DFT results

DFT (r2SCAN) run on cubic diamond (carbon), (211) slab finished: E_surf = 5.00 J m⁻²; vs measured: C (diamond, Fd-3m): surface energy = 5 J/m² (freshly cleaved, rounded value)